Computed values

According to PBEsol, the band of the symmetric Si-C stretch of CH3 bonded to Si (mixed with the motion of the slab's own bonds; one mode per cell) at the reacting site after the step O-H* + SiMe3(NMe2) → O-SiMe2(NMe2)* + CH4 on amorphous SiO2 with 4.1 OH per nm² (1.5 nm² cell) (remark: such values missed their lab check in r2SCAN+rVV10; one small patch, and a learned potential made the glass; the product may have lower forms; less sure, as it couples to atoms that were held) has a harmonic vibrational wavenumber ν̃ of 705 1/cm.

According to RPBE at r2SCAN's lattice, a nitrogen substitutional paired with a tin substitutional in diamond cubic elemental silicon [Fd-3m, cubic] (charge -1, Cs but nearly C3v symmetry, local vibrational mode: the highest of 2) has a harmonic wavenumber for a supercell of 64 lattice sites with single-k-point sampling of 646 1/cm.